First-principles data

the transition state of the gas-phase addition Ta((CH3)3CN)(N(CH3)2)3 + N2H4 → Ta((CH3)3CNH)(N(CH3)2)3(NH2NH) (singlet path) was studied in ωB97X-D3(BJ), where its imaginary frequency magnitude equals 1595 1/cm, its length of the extra tantalum-hydrogen bond connecting the two reaction partners equals 2.14 Å, its Mayer bond order for the additional inter-reactant Ta-H bond equals 0.14 and its sum of Hirshfeld atomic charges Σq over the fragment from reactant 1 equals 0.10 e.
Within ωB97X-D3(BJ), the transition state of the gas-phase protolysis MnCp2 + N2H4 → Mn(NH2NH)Cp + CpH (sextet path) is found to have an imaginary frequency magnitude of 785 1/cm, a sum of Hirshfeld atomic charges Σq over the fragment from reactant 1 of 0.03 e and a net spin population (α − β) on the first reactant moiety of 4.85.
Within ωB97X-D3(BJ), the transition state for the gas-phase protolysis reaction Zn(CH3)2 + HI → Zn(CH3)I + CH4 (singlet path) is found to have an imaginary frequency magnitude of 818 1/cm, a length of the extra zinc-hydrogen bond connecting the two reaction partners of 1.89 Å, a Mayer bond order for the additional inter-reactant Zn-H bond of 0.13 and a sum of Hirshfeld atomic charges Σq over the fragment from reactant 1 of 0.12 e.
the gas-phase ligand-exchange TS for Rh(CH2CHCH2)3 + SiH(CH3)3 → RhH(CH2CHCH2)2 + Si(CH2CHCH2)(CH3)3 (singlet path) was studied in ωB97X-D3(BJ), where its imaginary frequency magnitude equals 202 1/cm, its length of the extra rhodium-silicon bond connecting the two reaction partners equals 2.55 Å, its Mayer bond order for the additional inter-reactant Rh-Si bond equals 0.40 and its sum of Hirshfeld atomic charges Σq over the fragment from reactant 1 equals 0.08 e.
the transition state of the gas-phase abstraction reaction between NbBr5 and CH3 to give NbBr4 and CH3Br (doublet path) was studied in ωB97X-D3(BJ), where its imaginary frequency magnitude equals 328 1/cm, its sum of Hirshfeld atomic charges Σq over the fragment from reactant 1 equals -0.05 e and its net spin population (α − β) on the first reactant moiety equals 0.25.
Within ωB97X-D3(BJ), the first-order saddle point along the gas-phase silylation pathway from BCl3 + Si2Cl6 to BCl2SiCl3 + SiCl4 (singlet path) is found to have an imaginary frequency magnitude of 155 1/cm, a length of the extra chlorine-silicon bond connecting the two reaction partners of 2.59 Å, a Mayer bond order for the additional inter-reactant Cl-Si bond of 0.33, a length of the extra boron-silicon bond connecting the two reaction partners of 2.38 Å, a Mayer bond order for the additional inter-reactant B-Si bond of 0.28 and a sum of Hirshfeld atomic charges Σq over the fragment from reactant 1 of -0.03 e.
Within ωB97X-D3(BJ), the transition state of the gas-phase abstraction reaction between SiBr4 and CH3 to give SiBr3 and CH3Br (doublet path) is found to have an imaginary frequency magnitude of 223 1/cm, a sum of Hirshfeld atomic charges Σq over the fragment from reactant 1 of -0.08 e and a net spin population (α − β) on the first reactant moiety of 0.66.
the gas-phase ligand-exchange TS for TiBr4 + Al(C2H5)3 → Ti(C2H5)Br3 + Al(C2H5)2Br (singlet path, step 2 of 2) was studied in ωB97X-D3(BJ), where its imaginary frequency magnitude equals 49 1/cm and its sum of Hirshfeld atomic charges Σq over the fragment from reactant 1 equals -0.17 e.
the transition state of the gas-phase silylation Ga(CH3)3 + SiHCl3 → Ga(SiCl3)(CH3)2 + CH4 (singlet path) was studied in ωB97X-D3(BJ), where its imaginary frequency magnitude equals 1342 1/cm, its length of the extra gallium-hydrogen bond connecting the two reaction partners equals 1.69 Å, its Mayer bond order for the additional inter-reactant Ga-H bond equals 0.25 and its sum of Hirshfeld atomic charges Σq over the fragment from reactant 1 equals 0.09 e.
the transition state of the gas-phase ligand exchange Ir(acac)(CO)2 + SiH3N(CH3)2 → Ir(N(CH3)2)(CO)2 + SiH3OC(CH3)(CHC(CH3)(O)) (singlet path, step 1 of 2; acac: acetylacetonate) was studied in ωB97X-D3(BJ), where its imaginary frequency magnitude equals 101 1/cm and its sum of Hirshfeld atomic charges Σq over the fragment from reactant 1 equals 0.02 e.
Within ωB97X-D3(BJ), the gas-phase ligand-exchange TS for NbCl5 + SiH2I2 → NbCl4I + SiH2ClI (singlet path) is found to have an imaginary frequency magnitude of 120 1/cm and a sum of Hirshfeld atomic charges Σq over the fragment from reactant 1 of 0.01 e.
the transition state of the gas-phase silylation Pt(MeCp)(CH3)3 + Si2H6 → Pt(MeCp)(SiH3)(CH3)2 + SiH3CH3 (singlet path) was studied in ωB97X-D3(BJ), where its imaginary frequency magnitude equals 282 1/cm, its length of the extra platinum-silicon bond connecting the two reaction partners equals 2.24 Å, its Mayer bond order for the additional inter-reactant Pt-Si bond equals 0.72, its length of the extra platinum-hydrogen bond connecting the two reaction partners equals 1.91 Å, its Mayer bond order for the additional inter-reactant Pt-H bond equals 0.26 and its sum of Hirshfeld atomic charges Σq over the fragment from reactant 1 equals -0.01 e.
Within ωB97X-D3(BJ), the gas-phase ligand-exchange TS for WF6 + AlCl3 → WClF5 + AlCl2F (singlet path, step 2 of 2) is found to have an imaginary frequency magnitude of 110 1/cm, a length of the extra fluorine-aluminum bond connecting the two reaction partners of 2.10 Å, a Mayer bond order for the additional inter-reactant F-Al bond of 0.31 and a sum of Hirshfeld atomic charges Σq over the fragment from reactant 1 of 0.01 e.
Within ωB97X-D3(BJ), the transition state of the gas-phase reaction HfCp2Cl2 + cyclo[NHSiH2NHSiH2] → Hf(cyclo[NSiH2NHSiH2])CpCl2 + CpH (singlet path; second reactant: a molecular model of a silazane ring of two Si; surface modeled: silicon nitride) is found to have an imaginary frequency magnitude of 1189 1/cm and a sum of Hirshfeld atomic charges Σq over the fragment from reactant 1 of 0.09 e.
Within ωB97X-D3(BJ), the transition state of the gas-phase reaction Zr(N(CH3)2)4 + Si(NH2)4 → Zr(NHSi(NH2)3)(N(CH3)2)3 + HN(CH3)2 (singlet path; second reactant: a molecular model of an amino group; surface modeled: silicon nitride) (remark: another of the model's groups binds in the highest saddle, which may lie too low) is found to have an imaginary frequency magnitude of 1074 1/cm, a length of the extra zirconium-nitrogen bond connecting the two reaction partners of 2.45 Å, a Mayer bond order for the additional inter-reactant Zr-N bond of 0.37 and a sum of Hirshfeld atomic charges Σq over the fragment from reactant 1 of -0.14 e.
Within ωB97X-D3(BJ), the transition state of the gas-phase oxidative addition RhCl(PF3) + SiH2Cl2 → Rh(SiH2Cl)Cl2(PF3) (singlet path, step 2 of 2) is found to have an imaginary frequency magnitude of 137 1/cm, a length of the extra rhodium-chlorine bond connecting the two reaction partners of 2.64 Å, a Mayer bond order for the additional inter-reactant Rh-Cl bond of 0.30 and a sum of Hirshfeld atomic charges Σq over the fragment from reactant 1 of 0.04 e.